Calculated properties

Fe4 Pd3 Pt1 (P4/mmm, no. 123) by PET-OMat-S (machine-learned potential) → elastic constant C44 100.0 GPa, Poisson's ratio (Hill average) 0.278, longitudinal speed of sound in a polycrystal 4.804 km/s, transverse speed of sound in a polycrystal 2.662 km/s, elastic Debye temperature 367.7 K